Simulation summary

Formula & System & Theory & Remark & Si 2p core-level shift with respect to the mean binding energy in the silicon interior [eV] \\
\hline
nitrided SiO2 on Si(001) & Si atom (bonded to 3 O at 1.62 to 1.65 Å and 1 N at 1.74 Å; 4.4 Å into the amorphous SiO2 from the interface) in a stack & r2SCAN ΔSCF on HSE06 geometries & atoms' shifts narrowly missed their lab check; one small model of the interface; the frozen core made Si's shifts 12% too large in test molecules; includes this model's interface dipole & 4.18 \\